Computed values

We ran r2SCAN on Pd4Au (space group Immm) and found that its spin-wave stiffness is 760 meV Å² and its exchange stiffness constant is 5.3 pJ/m. When CaTi2S4 (space group C2/m) is calculated with r²SCAN + SOC, the MAE density is 0.024 MJ/m³ and the magnetic anisotropy energy (MAE) is 0.011 meV per magnetic atom. We ran r²SCAN+rVV10 on F12 Hg1 Sb2 (space group P-1) and found that its Vzz(Hg) is 8.25 ×10²¹ V/m², its EFG asymmetry parameter η at the Hg site is 0.30, its Hg quadrupolar coupling constant CQ (absolute value) is 77.2 MHz and its highest Hg NQR frequency is 39.2 MHz. When an O self-interstitial (O_i) in Al2 O5 Si1 (space group Pnnm) is calculated with r²SCAN with HSE06 band edges, the (+/2+) charge transition level above the VBM is 0.27 eV. When Fe7 Ni1 Pt1 Ta3 (space group P3m1) is calculated with r2SCAN, the Vzz(Pt) is -0.07 ×10²¹ V/m² and the EFG asymmetry parameter η at the Pt site is 0.00. We ran r²SCAN with HSE06 band edges on Cr on Cu's site in Cu2HgO4 (space group I41/a) (in equilibrium with the phases into which the crystal would decompose) (remark: further charges may be stable) and found that its defect formation energy at the valence band maximum (q = +3) is 0.17 eV, its defect formation energy at the valence band maximum (q = +2) is 0.34 eV and its defect formation energy at the valence band maximum (q = +1) is 0.99 eV. We ran HSE06 on Br4 Gd3 Np1 O4 (space group Amm2) and found that its calculated monolayer energy gap is 3.26 eV. We ran r²SCAN + SOC on Co1 Ni2 Ta1 (space group Pmmn) and found that its MAE density is 0.54 MJ/m³ and its magnetic anisotropy energy (MAE) is 0.16 meV per magnetic atom. We ran HSE06 on Cl8 Fe2 Li3 (space group C2/m) and found that its calculated band gap is 0.6 eV. We ran r2SCAN on Ge2 Pt1 Sc2 (space group P4/mbm) and found that its Vzz(Pt) is -13.7 ×10²¹ V/m² and its EFG asymmetry parameter η at the Pt site is 0.00. When B1 Cu1 S2 (space group P2_1) is calculated with r2SCAN, the rms displacement of S along the a axis at 298 K is 0.106 Å, the rms displacement u_rms of S along [010] at T = 298 K is 0.093 Å and the rms displacement of S along c at 298 K is 0.082 Å. When Cu at an interstitial site (Cu_i) in glassy La18.18O63.64Si18.18 (⟨…⟩ over sites) is calculated with HSE06 (remark: this method failed its lab check; a learned potential made the glass; the carrier often lies away from the defect), the (2+/3+) charge transition level above the VBM is 0.86 eV, the (2+/3+) charge transition level below the CBM is 4.98 eV, the (+/3+) charge transition level above the VBM is 1.40 eV and the (+/3+) charge transition level below the CBM is 4.43 eV. When HfTaMoO6 (space group P-31c) is calculated with r²SCAN + SOC, the MAE density is 0.32 MJ/m³ and the magnetic anisotropy energy (MAE) is 0.22 meV per magnetic atom. We ran r²SCAN + SOC on Co1 Cu1 Zr4 (space group P4/mmm) and found that its MAE density is -0.22 MJ/m³ and its magnetic anisotropy energy (MAE) is -0.16 meV per magnetic atom. When L12 CoPt3 is calculated with PBE0, the E_f is -0.3 eV atom⁻¹. When Ba2ZnHfS5 (space group Cmc21) is calculated with r²SCAN + SOC (remark: The undoped crystal's own electrons and holes change the coefficient by 10 μV/K or more up to 10¹⁸ per cm³ at 900 K, and the second set's often at heavier doping and lower temperature too. Those values hang on the gap, and on giving electrons and holes the same relaxation time. r2SCAN usually makes a gap too narrow. HSE06 gives these bands a gap of 1.90 eV), the intrinsic σ/τ along the a axis at 600 K is 3e-05 ×10¹⁸ per Ω m s, the b-axis electrical conductivity per relaxation time σ/τ of the undoped material at 600 K is 3.1e-06 ×10¹⁸ per Ω m s and the intrinsic electrical conductivity in the c direction divided by the relaxation time at 600 K is 9.9e-06 ×10¹⁸ per Ω m s.